Crystal  Symmetry  Method  E_form [eV atom⁻¹]
ordered Ta₀.₅Nb₀.₅N  P6̄m2  DFT-PBEsol  -1.33